the reaction AlCl3* → AlCl2* + Cl* on Al/Sc-terminated Al3Sc(111) precovered with 16.4 Al per nm², 1.16 nm² cell
functional: rev-vdW-DF2
remark: the surface itself rearranges; further bonds break past the saddle
Al-Cl distance in the transition state (breaking bond): 3.90 Å
magnitude of the transition state's imaginary frequency (rigid slab): 15 cm-1
net Bader charge on the adsorbate in the transition state: -1.44 e
zero-point correction to the forward barrier: -0.01 eV

polar orthorhombic (Pca21) HfO$_{2}$ with N on 3.12% of the anion sites and compensating vacancies on 1.56% of the O sites, (001) orientation, -2% equibiaxial strain, Hf$_{32}$O$_{61}$N$_{2}$ simulation cell, homogeneous P reversal via polar/spacer layer role exchange
functional: GGA-PBEsol
remark: the same calculation in r2SCAN+rVV10 missed its lab check; real films switch at far lower fields
intrinsic coercive field from the path's steepest slope (forward): 16.5 MV/cm
intrinsic coercive field from the path's steepest slope (backward): 11.8 MV/cm

cubic GaAs [F-43m, cubic], Au_Ga at the Ga core of the 90° Shockley partial dislocation, Burgers vector 1/6⟨112⟩, line along ⟨110⟩, glide plane (111), core structure: glide set, with the double-period reconstruction, one defect per 16.0 Å of line
functional: r²SCAN
distance from Au to its nearest atom (at the core, charge 0): 2.47 Å
Löwdin charge of Au (at the core, charge 0): 0.66 e
distance of its best site from the core's centre (charge 0): 2.9 Å
excess Voronoi volume of its best site in the clean core (charge 0): 3.8 %

bulk solid phase of Ga$_{2}$O$_{3}$ [C2/m], etch reaction 1/2 Ga2O3(s) + 3 HCl(g) + 2 PEt3(g) → GaCl3(PEt3)2(g) + 1.5 H2O(g)
functional: ωB97M-V//r2SCAN+rVV10
remark: only r2SCAN+rVV10 has a lab check's verdict
overall reaction energy per atom removed: -2.24 eV

a-GaZnO (Ga:Zn = 1:1), O atom (bonded to 2 Ga and 2 Zn; 3.41 Å from the defect) at an O vacancy holding one H (charge -1; as H on metal; the missing O was bonded to 2 Ga and 1 Zn; nearest metals Ga at 1.2 Å, Ga at 1.7 Å, Zn at 2.7 Å, Ga at 3.5 Å and Zn at 3.6 Å)
functional: LAK on r2SCAN geometries
remark: such values missed their lab check; a learned potential made the glass; metals trap two of the electrons
quadrupole coupling C_Q of ¹⁷O: -2.68 MHz

gaseous Ti(NMe2)3(O2CH), name: tris(dimethylamido)(formato)titanium
functional: r2SCAN-D4//ωB97X-D3(BJ)
remark: not checked against measurements
vertical ionization energy: 7.39 eV
adiabatic ionization energy: 6.66 eV
adiabatic electron affinity: 0.46 eV
anion vertical detachment energy: 0.88 eV

the reaction CHC(C)CC* → CCCC* + CH* on Al/Ru-terminated RuAl(110)
functional: optB88-vdW//rev-vdW-DF2
remark: not checked against measurements
reaction energy (each species adsorbed separately): -0.85 eV

gaseous Ge(NH2)(dmamp), name: amido(1-dimethylamino-2-methyl-2-propoxo)germanium
functional: binary-encounter-Bethe (BEB) theory on Hartree-Fock orbitals with an ωB97M-V threshold
remark: not checked against measurements
total electron-impact ionization cross section at 50 eV: 23.1 Å²
total electron-impact ionization cross section at 70 eV: 24.7 Å²
total electron-impact ionization cross section at 100 eV: 24.2 Å²
total electron-impact ionization cross section at 200 eV: 19.4 Å²
total electron-impact ionization cross section at 500 eV: 11.4 Å²
total electron-impact ionization cross section at 1000 eV: 6.93 Å²

Ca- and Ta-codoped o-Hf$_{0.5}$Zr$_{0.5}$O$_{2}$ (Pca2₁), Ca at 6.25% and Ta at 12.5% of the cation sublattice, zero stress, single Hf$_{13}$Zr$_{13}$Ta$_{4}$Ca$_{2}$O$_{64}$ SQS, homogeneous polarization switching via Pbcm, O ions crossing the cation planes
functional: r2SCAN+rVV10
remark: not checked against measurements
switching barrier: 144.0 meV per formula unit
energy of the reversed state relative to the start, with the dopants left in place: 3.1 meV per formula unit
spontaneous polarization (half the charge switched along c): 68.0 μC/cm²

trigonal W$_{2}$C [P-31m, trigonal], O interstitial migration, at the top of the highest barrier on the 3D diffusion pathway, 4 W and 3 C neighboring O
functional: r²SCAN
Bader charge of O: -1.16 e
Bader volume of O: 8.0 Å³

WH$_{2}$(O)Cl$_{2}$ + BH$_{3}$ → WH$_{3}$(O)Cl + BH$_{2}$Cl (gas-phase ligand exchange)
functional: collision-limit rate theory on ωB97M-V//ωB97X-D3(BJ)
remark: not checked against measurements; no saddle was found, and the real rate may be far lower
log10 of an upper bound on the rate constant in cm³ molecule⁻¹ s⁻¹ (100 °C, high-pressure limit): -9.3
log10 of an upper bound on the rate constant in cm³ molecule⁻¹ s⁻¹ (200 °C, high-pressure limit): -9.2
log10 of an upper bound on the rate constant in cm³ molecule⁻¹ s⁻¹ (300 °C, high-pressure limit): -9.2
log10 of an upper bound on the rate constant in cm³ molecule⁻¹ s⁻¹ (400 °C, high-pressure limit): -9.2

a-GaZnO (Ga:Zn = 1:5), Zn atom (bonded to 4 O; 3.44 Å from the defect) at an O vacancy (charge +2; the missing O was bonded to 4 Zn; nearest metals Zn at 2.3 Å, Zn at 2.4 Å, Zn at 2.6 Å, Zn at 3.3 Å and Zn at 3.4 Å)
functional: LAK on r2SCAN geometries
remark: such values missed their lab check; a learned potential made the glass; the sign means little, as η is near 1
quadrupole coupling C_Q of ⁶⁷Zn: -29.6 MHz

monoclinic ZrO$_{2}$(001) hydroxylated to 7.5 bridging OH/nm², reaction O-H* + TaCl5 → O-TaCl4* + HCl (first ligand exchange), simulation box cross-sectional area: 1.07 nm2
functional: RPBE//r2SCAN+rVV10
remark: not checked against measurements
adsorption energy before reaction (negative if bound): -0.01 eV
reaction energy (from the separated reactants to the separated products): 0.30 eV
reaction energy (from the separated reactants to the separated products, at the best site found): -0.43 eV
reaction energy (from the separated reactants to the adsorbed products, before desorption): 0.42 eV
desorption energy of the gaseous product: -0.12 eV

c-BN, ($\mathrm{V_{N}}$–$\mathrm{H_{i}}$) defect complex, charge +1, spin 1/2, about C3v symmetry, nucleus: B with 4 N at 1.55 to 1.56 Å, 3.51 Å from the atom with the most spin, mean of 3 alike
functional: r2SCAN on HSE06 geometries
remark: in a test radical the isotropic part was over 25% off the all-electron value
isotropic ¹¹B hyperfine coupling a: 7.66 MHz
axial ¹¹B hyperfine coupling b (A∥ = a + 2b): 1.06 MHz

amorphous In$_{2}$O$_{3}$, O atom (bonded to 3 In; 3.33 Å from the defect) at interstitial H (charge +1; as a hydroxyl; nearest metals In at 2.4 Å, In at 2.7 Å, In at 2.7 Å, In at 2.8 Å and In at 2.8 Å)
functional: r²SCAN
remark: not checked against measurements; a learned potential made the glass; without the cell's charged background, about 0.2 eV higher per unit of positive charge; with the core hole its sign may differ
initial-state O 1s binding-energy shift (relative to its element's mean in the defect-free film): 0.12 eV
initial-state O 1s binding-energy shift (relative to the same atom without the defect): -0.01 eV

zircon (ZrSiO$_{4}$), ($\mathrm{La_{Zr}}$–$\mathrm{H_{i}}$) defect complex, spin-1/2 center with charge -1 and roughly C1 symmetry
functional: PBEsol on HSE06 geometries
remark: this charge is never the stable one
net spin on all the H atoms: 0.01 electrons
net spin on all the La atoms: 0.01 electrons
net spin on all the O atoms: 0.21 electrons
net spin on all the Si atoms: 0.03 electrons
net spin on all the Zr atoms: 0.74 electrons

an O vacancy in amorphous In-Zn oxide (In:Zn = 5:1), 21 sampled sites that can trap electrons, Fermi level at the conduction band minimum
functional: HISS
remark: a learned potential made the glass; not checked against measurements
share of sites whose stable charge is +2: 67 %
share of sites whose stable charge is 0: 33 %

a shorted capacitor of wurtzite ZnO (0001) between Mo(110) electrodes, 8 cation planes thick, bcc Mo strained to fit the film, single domain
functional: r2SCAN+rVV10
remark: not checked against measurements; an interface reacted; carriers spilled into the film in r2SCAN+rVV10, so barriers and fields reflect a pinned band edge, not the interface
out-of-plane zero-field polarization of the structure in the film's middle (counted from the layered hexagonal structure): 85.6 μC/cm²
electric displacement field in the film's middle: 85.9 μC/cm²

gaseous In(OH)(Me-amd)2, name: bis(N,N'-dimethylacetamidinato)(hydroxo)indium
functional: ωB97X-D3(BJ)
Hirshfeld charge on the In atom: 0.66 e
Hirshfeld charge on the hydroxo ligand: -0.34 e
least positive Hirshfeld charge on one N,N'-dimethylacetamidinato ligand: -0.17 e
most positive Hirshfeld charge on one N,N'-dimethylacetamidinato ligand: -0.15 e

pristine TiN (100) facet, O atom (in C3H7O; bonded to C, and to Ti of the surface) of the adsorbed product of the step Ti(OiPr)4 → Ti(OiPr)3* + OiPr*, θ = 0.86 nm⁻²
functional: PBEsol ΔSCF on r2SCAN+rVV10 geometries
remark: not checked against measurements; not fully relaxed in its magnetic state; the product may have lower forms; the hole is probably overscreened in this small cell
core-level O 1s binding-energy shift (relative to O bonded to C and Ti in gaseous Ti(OiPr)4, after adding the adsorbate-free surface's work function): -2.19 eV

amorphous In-Ga oxide (In:Ga = 3:1), O atom (bonded to 3 In at 2.06 to 2.19 Å), defect-free, quenched sample 6
functional: LAK on r2SCAN geometries
remark: such values missed their lab check; a learned potential made the glass
quadrupole coupling C_Q of ¹⁷O: 4.89 MHz

tetragonal Pt$_{2}$Si [I4/mmm, tetragonal], freestanding (112) thin film (t = 0.2 nm), 1 atom thick, at 300 K, current in the [1-10] direction
functional: PBEsol + non-self-consistent spin-orbit coupling on rescaled r2SCAN geometries
remark: not checked against measurements
ballistic conductance per width: 3.73 G₀/nm
ballistic conductance per cross-sectional area: 1.42 ×10¹⁵ S/m²
ratio to the bulk's ballistic conductance per area: 2.76
ratio to the bulk's conductivity (at the same constant relaxation time): 2.13

the gas-phase dissociative ionization e⁻ + NbCl5(NCMe) → NbCl4(NCMe)⁺ + Cl + 2 e⁻, NCMe: acetonitrile
functional: ωB97M-V//ωB97X-D3(BJ)
remark: not checked against measurements
thermochemical threshold energy at 0 K: 9.91 eV

reaction chd* → cyclo[CH2CHCHCHCHCH]* + H* on Ru(0001) precovered with 1.3 PhEt per nm², 1.59 nm² cell, PhEt: ethylbenzene, chd: 1,3-cyclohexadiene
functional: rev-vdW-DF2
remark: this method missed its lab check on clean surfaces' barriers; the top lies below the separated reactants or products
activation barrier from the adsorbed reactant: -0.02 eV

N on C's site near the interface of SiO2 on the polar faces of 4H-SiC, 6.4 Å into the 4H-SiC from interface 1, the Si face, (0001), of 4H-SiC against SiO2, at a site bonded to 4 Si, Fermi level at the VBM of 4H-SiC, against N2 molecules and graphite
functional: HISS
remark: one site in one model; not checked against measurements
formation energy (charge +1): -2.96 eV

(111) surface of CoSi$_{2}$, terminated by a Si-Co-Si trilayer and initially bare, after adsorbing 0.9 Br per square nanometre, periodic surface cell, 1.10 nm² in area
functional: RPBE//r2SCAN+rVV10
work function: 4.90 eV
change in work function from the unmodified surface: -0.15 eV

oxygen vacancy with 2 incorporated hydrogen atoms near the interface of amorphous HfO$_{2}$ on amorphous SiO$_{2}$, distance from interface 1 into the amorphous SiO$_{2}$: 0.8 Å
functional: HSE
remark: one site in one model; a metastable level; this method missed its lab check
transition level above valence band of amorphous HfO2 (+2/+1): 4.71 eV
transition level above valence band of amorphous HfO2 (+1/0): 1.34 eV

reaction Pt(CH3)3(Cp)* → Pt(cyclo[CCHCHCHCH])(CH3)3* + H* on Si-terminated PtSi(011) (axes b < a < c) precovered with 17.7 Pt per nm², slab area 1.58 × 10⁻¹⁴ cm² per cell
functional: r2SCAN+rVV10//rev-vdW-DF2
remark: the same calculation in rev-vdW-DF2 missed its lab check on clean surfaces' barriers; an adsorbed state may be short-lived; the surface itself rearranges
activation barrier from the adsorbed reactant: 1.01 eV

Si-terminated RhSi(011) (MnP type) with subsurface interstitial O, b < a < c setting, least strongly bound O of an adlayer of 10.1 nm⁻² (8/cell), others kept on the surface, lowest-energy site at 2.15 to 4.3 Å depth
functional: rev-vdW-DF2
remark: the layer reconstructs the surface, and other reconstructions may be lower; a whole plane shifted sideways, so it may depend on the slab's size
largest displacement of a host atom (in the cell, from all its O atoms together): 2.12 Å
strain energy of the host lattice (in the cell, from all its O atoms together): 9.94 eV

AuAl2 [Fm-3m], dissolved Cu, rich limits set by the pure elements or spontaneous vacancies, ignoring other compounds
functional: RPBE on r2SCAN geometries
remark: the same calculation in r2SCAN missed its lab check; this route is in doubt
equilibrium activation energy of diffusion by Al vacancies, from its most stable site (Au-rich): 1.69 eV
equilibrium activation energy of diffusion by Al vacancies, from its most stable site (Al-rich): 3.53 eV

stibnite Sb2S3 [Pnma], Si on Sb's site, on the 4c site with 5 S neighbours at a mean 2.70 Å, with the pure elements as reservoirs
functional: rev-vdW-DF2 with HSE06 band edges
remark: not checked against measurements
formation energy with Fermi level in mid gap: -0.01 eV
most stable charge with Fermi level in mid gap: 1 e

a-InZnO (In:Zn = 1:2), O atom (bonded to 3 In and 1 Zn; 3.39 Å from the defect) at an O vacancy with two H 4.1 and 4.2 Å away (charge 0; as two H on metals; the missing O was bonded to 4 In; the metals nearest to the vacant site are In at 2.3 Å, In at 2.6 Å, In at 2.6 Å, In at 2.8 Å and Zn at 3.0 Å)
functional: LAK on r2SCAN geometries
remark: such values missed their lab check; a learned potential made the glass
quadrupole coupling C_Q of ¹⁷O: 2.12 MHz